First-principles data

HSE predicts that an O vacancy with added 2 F near the interface of amorphous HfO2 on amorphous InGaZn4O7 (0.6 Å into the amorphous InGaZn4O7 from interface 1) (remark: one site in one model; shallow levels aren't counted) has a stable charge state across the a-InGaZn<sub>4</sub>O<sub>7</sub> band gap of 0.00 e.

r²SCAN predicts that Ti on Zn's site with added H near the interface of amorphous Al2O3 on amorphous InGaZn4O7 (2.3 Å into the amorphous InGaZn4O7 from interface 1) (remark: one site in one model; shallow levels aren't counted; includes a wider rearrangement of the stack) has a stable charge state across the a-InGaZn<sub>4</sub>O<sub>7</sub> band gap of 3 e.